DFT results

compound & symmetry & system & functional & remark & result \\
\hline
Ti2Mo2Ru & I4/mmm & Sc_Ti center, substitution level 1/10 & r²SCAN & - & substitution energy 0.73 eV \\
NbS2H & R3m & - & HSE06+D3 & - & calculated band gap 2.47 eV \\
LaAuSi & P63/mmc & La_i^0 center, vs. pure elements, 24 atoms/cell & r2SCAN+SOC & doubtful: it includes the strain energy of another functional's geometry & formation energy 2.45 eV \\
TaAs2 & I4/mmm & (101) surface, 9.5 Å film & r2SCAN+SOC & - & calculated band gap 0.00 eV \\
Al2AsSb & Pmc21 & (010) surface, 14.4 Å film & HISS & - & calculated smallest direct gap 1.538 eV \\
Nb3V2C2N3 & P3m1 & Va_N^0 center (next to 6 Nb), 40-site supercell & GGA-PBEsol & - & density of states within about 0.4 eV of the Fermi level 0.497 states/eV per atom \\
La3Ru2Sn7 & P2/m & As substituting for Sn (site 2 of 4), 1 in 14 & r2SCAN+SOC & doubtful: it includes the strain energy of another functional's geometry & substitution energy -0.47 eV \\
RhCo3PtAg & Cm & - & r²SCAN & - & density of states within about 0.4 eV of the Fermi level 0.822 states/eV per atom; spin polarisation near the Fermi level -63.40 %; largest spin moment on one atom 2.137 μB \\
MgLa2MnO6 & R-3 & (11-20) face, d_slab = 8.2 Å & HSE & - & calculated band gap 3.12 eV \\
Zr6CoSn2 & P-62m & Zr_Sn^0 center, 27-site supercell & r²SCAN & - & mean outward shift of the defect site's first shell of neighbours 0.037 Å; largest shift of a host atom 0.120 Å \\
SrRuSi3 & I4mm & (100) face, d_slab = 4.2 Å & MGGAC & - & work function 3.73 eV \\
Mg3Zn3S2Te4 & P1 & Cu_Mg center (next to 2 S and 2 Te), substitution level 1/9 & HSE & - & calculated widest gap near the Fermi level 1.489 eV; calculated gap between filled and empty levels 0.636 eV; net spin moment of the cell 1 μB; largest spin moment on one atom 0.207 μB \\
Zr2V3Mn & R-3m & - & r2SCAN+rVV10+SOC & - & density of states within about 0.4 eV of the Fermi level 1.020 states/eV per atom \\
Ge2AlTaO6 & R3 & sheet, 2 layers & r2SCAN+rVV10 & - & mean distance to the nearest neighbour 1.925 Å; height between the outermost atoms 10.69 Å; mean spacing of the layers 6.559 Å \\
NbZn2Ga & P4/mmm & Zn_Nb^0 center, vs. pure elements, 32 atoms/cell & r²SCAN & - & formation energy 2.61 eV \\
Sc4PdNi2Ag & R-3m & Vac_Ni^0 center, vs. pure elements, 32 atoms/cell & HSE & doubtful: it includes the strain energy of another functional's geometry & formation energy 1.39 eV \\